Calculations on wurtzite BeO with Mg on 50% of the cation sites (stress-free, one quasi-random Be24Mg24O48 cell, single domain) with r2SCAN+rVV10 yield a clamped-ion piezoelectric coefficient e33 of -0.23 C m⁻², an internal-relaxation part of the piezoelectric stress coefficient e33 of 2.50 C m⁻² and an elastic constant C33 without internal-strain relaxation of 341 GPa.

With r2SCAN+rVV10, we obtain for Yb-doped polar orthorhombic Hf0.5Zr0.5O2 (Pca2₁) with Yb on 18.8% of cation sites and charge-compensating vacancies on 4.69% of O sites (at zero stress, single quasirandom Hf13Zr13Yb6O61 supercell without domain walls, tensor axes: 1 long axis, 3 along P (P = 0 in fluorite)) (remark: the polar phase is strongly distorted) a clamped-ion piezoelectric coefficient e33 of 0.41 C m⁻², an internal-relaxation part of the piezoelectric stress coefficient e33 of -0.88 C m⁻² and an elastic constant C33 without internal-strain relaxation of 426 GPa.